DFT results

Formula; Case; Functional; Remark; Isotropic ¹⁷O hyperfine coupling [MHz]; Principal ¹⁷O hyperfine value (smallest in size) [MHz]; Principal ¹⁷O hyperfine value (middle in size) [MHz]; Principal ¹⁷O hyperfine value (largest in size) [MHz]
amorphous InGaZnO4 (cooled at 270 K/ps); "O atom (neighbours Zn at 2.00 Å (which has 5 O), Zn at 2.03 Å (4 O), In at 2.07 Å (4 O), In at 2.30 Å (4 O); 3.05 Å from the defect) at an O vacancy holding one H (charge 0; as H on metal; the missing O was bonded to 2 In and 1 Ga; nearest metals Ga at 1.7 Å, In at 2.3 Å, In at 3.3 Å, Ga at 3.5 Å and Zn at 3.7 Å)"; LAK on r2SCAN geometries; "not checked against measurements; a learned potential made the glass; this form is never the stable one in HSE06"; -58.8; -46.3; -46.9; -83.1